Calculated properties

- wurtzite-structure GaN containing 16.7 at.% calcium and 16.7 at.% germanium relative to total cations, stress-free, one quasi-random Ga32Ca8Ge8N48 cell, uniform polarization reversal through the layered hexagonal structure: r2SCAN (remark: not checked against measurements) switching barrier E_b 402.3 meV per formula unit, energy difference between the reversed and initial states at fixed dopant positions -1.3 meV per formula unit, P_s along c (ΔP/2) 124.7 μC cm⁻²
- polar orthorhombic (Pca21) HfO2 with Zr on 25% of the cation sites, with the dopants filling adjacent cation planes in turn, normal to the polar phase's b axis, stress-free, Hf24Zr8O64 cell, uniform polarization reversal with the polar and spacer layers swapping roles: r2SCAN (remark: not checked against measurements; another path to the same state is lower) switching barrier E_b 67.8 meV per formula unit
- polar orthorhombic Pca21 phase of ZrO₂ in which lanthanum replaces 6.25% of the cations, filling consecutive cation planes normal to c one at a time, and 1.56% of the oxygen atoms are removed for charge balance, stress-free, Zr30La2O63 cell, uniform polarization reversal through the tetragonal structure: r2SCAN (remark: not checked against measurements) switching barrier E_b 41.5 meV per formula unit, energy difference between the reversed and initial states at fixed dopant positions 35.7 meV per formula unit, P_s along c (ΔP/2) 48.3 μC cm⁻²
- polar Pca2₁ Hf₀.₅Zr₀.₅O₂ containing Al on 6.25% of cation sites together with compensating O-site vacancies on 1.56% of O sites, (111) film at +1% biaxial strain, one quasi-random Hf15Zr15Al2O63 cell, uniform polarization reversal through the tetragonal structure: r2SCAN (remark: not checked against measurements; the tetragonal structure is distorted) switching barrier E_b 43.9 meV per formula unit, energy difference between the reversed and initial states at fixed dopant positions 36.0 meV per formula unit, P_s along c (ΔP/2) 38.1 μC cm⁻²
- polar Pca2₁ HfO₂ containing Al on 6.25% of cation sites together with compensating O-site vacancies on 1.56% of O sites, (001) film at -3% biaxial strain, one quasi-random Hf30Al2O63 cell, uniform polarization reversal with oxygen crossing the cation planes, through Pbcm: HSE06 on r2SCAN+rVV10 geometries (remark: not checked against measurements) switching barrier E_b 136.0 meV per formula unit
- polar orthorhombic (Pca21) ZrO2 with La on 6.25% of the cation sites and Nb on 6.25% of the cation sites, stress-free, one quasi-random Zr28La2Nb2O64 cell, uniform polarization reversal with the polar and spacer layers swapping roles: r2SCAN+rVV10 (remark: not checked against measurements) switching barrier E_b 26.4 meV per formula unit, energy difference between the reversed and initial states at fixed dopant positions -2.9 meV per formula unit, P_s along c (ΔP/2) 51.7 μC cm⁻²
- Hf₀.₅Zr₀.₅O₂:Ce (Pca2₁, Ce on 3.12% of cation sites), stress-free, one quasi-random Zr16Hf15CeO64 cell, lowest unconstrained path found for polarization reversal in 32 formula units: LDA (remark: not checked against measurements; its saddle is one of uniform reversal) switching barrier E_b 46.0 meV per formula unit
- w-AlN:(Mg,O) with Mg substituting 2.08% of cations and O substituting 2.08% of anions, stress-free, one quasi-random Al47MgN47O cell, lowest unconstrained path found for polarization reversal in 48 formula units: r2SCAN (remark: not checked against measurements) switching barrier E_b 85.2 meV per formula unit
- polar Pca2₁ HfO₂ containing Ca on 3.12% of cation sites together with compensating O-site vacancies on 1.56% of O sites, (111) film at +3% biaxial strain, one quasi-random Hf31CaO63 cell, uniform polarization reversal with the polar and spacer layers swapping roles: PBEsol (remark: not checked against measurements; another path to the same state is lower) switching barrier E_b 49.5 meV per formula unit
- HfO₂:Ti (Pca2₁, Ti on 25% of cation sites), stress-free, one quasi-random Hf24Ti8O64 cell, uniform polarization reversal through the tetragonal structure: PBEsol (remark: not checked against measurements; the tetragonal structure is no minimum here, so the path may pass by others) switching barrier E_b 50.2 meV per formula unit, energy difference between the reversed and initial states at fixed dopant positions -7.1 meV per formula unit, P_s along c (ΔP/2) 54.5 μC cm⁻²
- polar o-HfO₂ co-doped on the cation sublattice with Ca (6.25%) and Mo (6.25%), stress-free, one quasi-random Hf28Ca2Mo2O64 cell, lowest unconstrained path found for polarization reversal in 32 formula units: PBEsol (remark: not checked against measurements; the saddle is unconfirmed) switching barrier E_b 26.9 meV per formula unit
- ZrO₂:Ti (Pca2₁, Ti on 6.25% of cation sites), (111) film at -2% biaxial strain, one quasi-random Zr30Ti2O64 cell, lowest unconstrained path found for polarization reversal in 32 formula units: HSE06 on r2SCAN+rVV10 geometries (remark: not checked against measurements) switching barrier E_b 10.3 meV per formula unit
- w-Al₀.₇₅Sc₀.₂₅N:B with B at 4.17% of cation sites, stress-free, one quasi-random Al34Sc12B2N48 cell, uniform polarization reversal through the layered hexagonal structure: LDA (remark: not checked against measurements) switching barrier E_b 90.6 meV per formula unit, energy difference between the reversed and initial states at fixed dopant positions 0.0 meV per formula unit
- polar Pca2₁ HfO₂ containing Y on 6.25% of cation sites together with compensating O-site vacancies on 1.56% of O sites, stress-free, one quasi-random Hf30Y2O63 cell, uniform polarization reversal through the tetragonal structure: PBEsol (remark: not checked against measurements; the tetragonal structure is distorted) switching barrier E_b 62.0 meV per formula unit, energy difference between the reversed and initial states at fixed dopant positions 15.8 meV per formula unit
- polar Pca2₁ HfO₂ containing Lu on 12.5% of cation sites together with compensating O-site vacancies on 3.12% of O sites, stress-free, one quasi-random Hf28Lu4O62 cell, lowest unconstrained path found for polarization reversal in 32 formula units: HSE06 on r2SCAN+rVV10 geometries (remark: not checked against measurements) switching barrier E_b 31.3 meV per formula unit
- polar o-Hf₀.₅Zr₀.₅O₂ co-doped on the cation sublattice with Gd (12.5%) and Nb (12.5%), stress-free, one quasi-random Hf12Zr12Gd4Nb4O64 cell, uniform polarization reversal with oxygen crossing the cation planes, through Pbcm: r2SCAN (remark: not checked against measurements) switching barrier E_b 130.6 meV per formula unit, energy difference between the reversed and initial states at fixed dopant positions 1.0 meV per formula unit, P_s along c (ΔP/2) 69.1 μC cm⁻²
- polar orthorhombic (space group No. 29) Hf₀.₅Zr₀.₅O₂ co-substituted with Gd (6.25% of cation sites) and Si (3.12% of cation sites) plus compensating O-site vacancies (1.56% of O sites), stress-free, one quasi-random Zr15Hf14Gd2SiO63 cell, uniform polarization reversal through the tetragonal structure: PBEsol (remark: not checked against measurements) switching barrier E_b 42.1 meV per formula unit, energy difference between the reversed and initial states at fixed dopant positions 29.7 meV per formula unit, P_s along c (ΔP/2) 44.5 μC cm⁻²
- polar Pca2₁ phase of HfO₂ with 6.25 cat.% La and F on 3.12% of anion sites, stress-free, one quasi-random Hf30La2O62F2 cell, uniform polarization reversal through the tetragonal structure: r2SCAN (remark: not checked against measurements; the tetragonal structure is distorted) switching barrier E_b 66.4 meV per formula unit, energy difference between the reversed and initial states at fixed dopant positions 14.7 meV per formula unit, P_s along c (ΔP/2) 46.6 μC cm⁻²
- w-Al₀.₆₇Sc₀.₃₃N:Lu with Lu at 4.17% of cation sites, stress-free, one quasi-random Al30Sc16Lu2N48 cell, lowest unconstrained path found for polarization reversal in 48 formula units: PBEsol (remark: not checked against measurements) switching barrier E_b 55.6 meV per formula unit
- polar Pca2₁ ZrO₂ containing Ba on 3.12% of cation sites together with compensating O-site vacancies on 1.56% of O sites, (111) film at +3% biaxial strain, one quasi-random Zr31BaO63 cell, lowest unconstrained path found for polarization reversal in 32 formula units: PBEsol (remark: not checked against measurements) switching barrier E_b 14.3 meV per formula unit
- polar orthorhombic (space group No. 29) ZrO₂ co-substituted with Al (3.12% of cation sites) and Sc (3.12% of cation sites) plus compensating O-site vacancies (1.56% of O sites), stress-free, one quasi-random Zr30AlScO63 cell, uniform polarization reversal with the polar and spacer layers swapping roles: PBEsol (remark: not checked against measurements) switching barrier E_b 37.8 meV per formula unit, energy difference between the reversed and initial states at fixed dopant positions 22.3 meV per formula unit, P_s along c (ΔP/2) 48.5 μC cm⁻²
- w-ZnO:Sr with Sr at 25% of cation sites, stress-free, one quasi-random Zn36Sr12O48 cell, uniform polarization reversal through the layered hexagonal structure: r2SCAN+rVV10 (remark: not checked against measurements) switching barrier E_b 139.4 meV per formula unit, energy difference between the reversed and initial states at fixed dopant positions 10.6 meV per formula unit, P_s along c (ΔP/2) 72.0 μC cm⁻²
- polar orthorhombic (space group No. 29) ZrO₂ co-substituted with Al (3.12% of cation sites) and Gd (3.12% of cation sites) plus compensating O-site vacancies (1.56% of O sites), stress-free, one quasi-random Zr30AlGdO63 cell, uniform polarization reversal through the tetragonal structure: PBEsol (remark: not checked against measurements) switching barrier E_b 21.2 meV per formula unit, energy difference between the reversed and initial states at fixed dopant positions 8.6 meV per formula unit, P_s along c (ΔP/2) 45.1 μC cm⁻²
- ZrO₂:Ce (Pca2₁, Ce on 12.5% of cation sites), stress-free, one quasi-random Zr28Ce4O64 cell, lowest unconstrained path found for polarization reversal in 32 formula units: r2SCAN (remark: not checked against measurements) switching barrier E_b 22.5 meV per formula unit
- polar orthorhombic (Pca21) Hf0.5Zr0.5O2 with Ti on 6.25% of the cation sites, (001) film at +2% biaxial strain, one quasi-random Hf15Zr15Ti2O64 cell, uniform polarization reversal with the polar and spacer layers swapping roles: PBEsol (remark: not checked against measurements) switching barrier E_b 6.7 meV per formula unit, energy difference between the reversed and initial states at fixed dopant positions -0.4 meV per formula unit, P_s along c (ΔP/2) 43.7 μC cm⁻²
- HfO₂:C (Pca2₁, C on 6.25% of cation sites), stress-free, one quasi-random Hf30C2O64 cell, lowest unconstrained path found for polarization reversal in 32 formula units: PBEsol (remark: not checked against measurements) switching barrier E_b 36.5 meV per formula unit
- polar orthorhombic (space group No. 29, Pca2_1) HfO₂ containing Mo on 12.5% of cation sites and compensating cation-site vacancies on 6.25% of cation sites, stress-free, one quasi-random Hf26Mo4O64 cell, uniform polarization reversal with the polar and spacer layers swapping roles: r2SCAN+rVV10 (remark: not checked against measurements) switching barrier E_b 35.0 meV per formula unit, energy difference between the reversed and initial states at fixed dopant positions 10.1 meV per formula unit, P_s along c (ΔP/2) 43.1 μC cm⁻²
- polar orthorhombic (Pca21) ZrO2 with Si on 6.25% of the cation sites, with the dopants filling adjacent cation planes in turn, normal to the polar phase's b axis, stress-free, Zr30Si2O64 cell, lowest unconstrained path found for polarization reversal in 32 formula units: r2SCAN+rVV10 (remark: not checked against measurements) switching barrier E_b 48.8 meV per formula unit
- polar orthorhombic (space group No. 29) Hf₀.₅Zr₀.₅O₂ co-substituted with Gd (6.25% of cation sites) and Ti (3.12% of cation sites) plus compensating O-site vacancies (1.56% of O sites), stress-free, one quasi-random Zr15Hf14Gd2TiO63 cell, lowest unconstrained path found for polarization reversal in 32 formula units: r2SCAN+rVV10 (remark: not checked against measurements) switching barrier E_b 24.1 meV per formula unit
- wurtzite AlN with In on 8.33% of the cation sites, (0001) film at -2% biaxial strain, one quasi-random Al44In4N48 cell, uniform polarization reversal through the layered hexagonal structure: r2SCAN+rVV10 (remark: not checked against measurements) switching barrier E_b 641.6 meV per formula unit, energy difference between the reversed and initial states at fixed dopant positions 0.1 meV per formula unit, P_s along c (ΔP/2) 142.1 μC cm⁻²
- ZrO₂:Ti (Pca2₁, Ti on 6.25% of cation sites), stress-free, one quasi-random Zr30Ti2O64 cell, lowest unconstrained path found for polarization reversal in 32 formula units: r2SCAN+rVV10 (remark: not checked against measurements; the saddle is unconfirmed) switching barrier E_b 28.7 meV per formula unit
- polar Pca2₁ Hf₀.₅Zr₀.₅O₂ containing La on 6.25% of cation sites together with compensating O-site vacancies on 1.56% of O sites, (001) film at +2% biaxial strain, one quasi-random Hf15Zr15La2O63 cell, uniform polarization reversal with oxygen crossing the cation planes, through Pbcm: LDA (remark: not checked against measurements) switching barrier E_b 135.8 meV per formula unit, energy difference between the reversed and initial states at fixed dopant positions 5.9 meV per formula unit, P_s along c (ΔP/2) 66.9 μC cm⁻²